HSE06 gives Te-site Se (site 1 of 3) in magnesium telluride (MgTe) (R3m) (1 in 21) an energy of substitution of -0.64 eV.
r2SCAN predicts that Se-site Br (next to 2 Cu and 2 Ge) in orthorhombic copper germanium selenide (1 in 15) has an energy of substitution of 0.55 eV.
N12 predicts that Lu-site Y in LuPt2Si2 (P4/nmm) (1 in 8) (remark: doubtful: it includes the strain energy of another functional's geometry) has an energy of substitution of -0.34 eV.
HSE06 gives C substituting for O (site 1 of 2) in Mg2SiO4 (P-3m1) (1 in 24) (remark: doubtful: it includes the strain energy of another functional's geometry) an energy of substitution of 9.22 eV.
HSE06 predicts that Au-site Hg in KAuSe (Cmcm) (1 in 8) (remark: doubtful: it includes the strain energy of another functional's geometry) has an energy of substitution of 1.19 eV.
HSE06 predicts that Nb substituting for W (next to 11 Pd and 1 W) in W3Pd13 (Amm2) (1 in 6) (remark: doubtful: it includes the strain energy of another functional's geometry) has an energy of substitution of -1.69 eV.
r2SCAN gives Mn substituting for Sn in Pd5SnSe (P4/mmm) (1 in 4) an energy of substitution of 0.00 eV.
optB88-vdW gives Sr-site Ba in Sr2Pd4GeAs3 (C222) (1 in 6) (remark: doubtful: it includes the strain energy of another functional's geometry) an energy of substitution of 0.05 eV.
PBEsol gives Cl substituting for S (site 1 of 2) in BaSr2S3 (Immm) (1 in 15) an energy of substitution of 0.23 eV.
optB88-vdW predicts that As-site Se (site 2 of 4) in In6NPAs4 (Pm) (1 in 8) (remark: doubtful: it includes the strain energy of another functional's geometry) has an energy of substitution of -0.54 eV.
BEEF-vdW gives Hf-site Na in ordered Hf0.5Ti0.5Al (P4/mmm) (1 in 8) (remark: doubtful: it includes the strain energy of another functional's geometry) an energy of substitution of 2.09 eV.
r2SCAN+rVV10 gives Sc-site Hf (site 1 of 2) in Sc2TiO5 (Cmc2_1) (1 in 12) an energy of substitution of 0.71 eV.
MS1 predicts that P-site Se (site 1 of 2) in SrP (P-62m) (1 in 18) (remark: doubtful: it includes the strain energy of another functional's geometry) has an energy of substitution of -0.34 eV.
HSE06 predicts that In-site Cd in indium(I) selenide (In2Se) (P6_3/mmc) (1 in 16) has an energy of substitution of -0.18 eV.
SevenNet-0 (machine-learned potential) predicts that Al substituting for Nb in Nb2O5 (P-1) (1 in 8) has an energy of substitution of 3.49 eV.
PBEsol gives Au-site Li in Sc4AuGa3 (P4/mmm) (1 in 4) an energy of substitution of 1.19 eV.